{"formula": "MoO2I adsorbed on the Si-terminated Mo3Si(110) surface", "xc": "rev-vdW-DF2", "internal Mo-I bond length of the adsorbate [Å]": 2.93, "maximum Mo-O bond length within the adsorbate [Å]": 2.03}